DFT results

* MnSnO4 (space group I-4m2), at 300 K: r2SCAN+U frequency at 50% cumulative lattice thermal conductivity 90 cm-1, frequency at 90% cumulative lattice thermal conductivity 241 cm-1
* ZnIn2SeS3 (space group P1), at 600 K: r2SCAN+rVV10 frequency at 50% cumulative lattice thermal conductivity 37 cm-1, frequency at 90% cumulative lattice thermal conductivity 66 cm-1
* orthorhombic Fe2ZrO5 (space group Cmcm), for T = 300 K: r2SCAN+U frequency at 50% cumulative lattice thermal conductivity 58 cm-1, frequency at 90% cumulative lattice thermal conductivity 226 cm-1
* trigonal MgZnNiF6 (space group P-31c), for T = 600 K: r2SCAN+U frequency at 50% cumulative lattice thermal conductivity 71 cm-1, frequency at 90% cumulative lattice thermal conductivity 199 cm-1